Calculated properties

r²SCAN shifted to the HSE06 gap predicts that AmPO4 [P21/c] has a long-wavelength limit of the optical refractive index n_∞ of 1.83, an electronic part of the relative permittivity (ε_el) of 3.35, an index of refraction at 589 nm of 1.86, an optical birefringence (λ → ∞) of 0.045, a birefringence Δn at 589 nm of 0.049 and an Abbe value of 28.

r²SCAN+rVV10 shifted to the HSE06 gap predicts that GeAs₂ (germanium diarsenide) [Pbam] has a long-wavelength limit of the optical refractive index n_∞ of 3.58, an electronic part of the relative permittivity (ε_el) of 12.8, an index of refraction at 589 nm of 4.22, an optical birefringence (λ → ∞) of 0.074, a birefringence Δn at 589 nm of 0.420 and an E_onset (direct absorption, α = 1/μm) of 1.47 eV.

r²SCAN shifted to the HSE06 gap gives SrAu₂(SO₄)₄ [Fddd] a long-wavelength limit of the optical refractive index n_∞ of 1.76, an electronic part of the relative permittivity (ε_el) of 3.11, an index of refraction at 589 nm of 1.83, an optical birefringence (λ → ∞) of 0.256, a birefringence Δn at 589 nm of 0.319 and an Abbe value of 15.

r²SCAN+rVV10 shifted to the HSE06 gap gives BaAu₂GeSe₂S₂ [C2] a long-wavelength limit of the optical refractive index n_∞ of 2.64, an electronic part of the relative permittivity (ε_el) of 6.95, an index of refraction at 589 nm of 2.90, an optical birefringence (λ → ∞) of 0.197, a birefringence Δn at 589 nm of 0.249 and an E_onset (direct absorption, α = 1/μm) of 2.45 eV.

r²SCAN shifted to the HSE06 gap predicts that PaU2O8 [Pmma] has a long-wavelength limit of the optical refractive index n_∞ of 2.14, an electronic part of the relative permittivity (ε_el) of 4.58, an index of refraction at 589 nm of 2.23, an optical birefringence (λ → ∞) of 0.176, a birefringence Δn at 589 nm of 0.190 and an E_onset (direct absorption, α = 1/μm) of 2.57 eV.

r²SCAN shifted to the HSE06 gap gives K₅Li₂PrF₁₀ [Pnma] a long-wavelength limit of the optical refractive index n_∞ of 1.43, an electronic part of the relative permittivity (ε_el) of 2.06, an index of refraction at 589 nm of 1.44, an optical birefringence (λ → ∞) of 0.002, a birefringence Δn at 589 nm of 0.002 and an Abbe value of 100.

r²SCAN+U shifted to the HSE06 gap gives scheelite-type yttrium chromate(V) a long-wavelength limit of the optical refractive index n_∞ of 2.20, an electronic part of the relative permittivity (ε_el) of 4.84, an index of refraction at 589 nm of 2.31, an optical birefringence (λ → ∞) of 0.105, a birefringence Δn at 589 nm of 0.128 and an E_onset (direct absorption, α = 1/μm) of 2.61 eV.

r²SCAN shifted to the HSE06 gap gives RbTl2PaF8 [I-4m2] a long-wavelength limit of the optical refractive index n_∞ of 1.67, an electronic part of the relative permittivity (ε_el) of 2.78, an index of refraction at 589 nm of 1.70, an optical birefringence (λ → ∞) of 0.005, a birefringence Δn at 589 nm of 0.006 and an Abbe value of 33.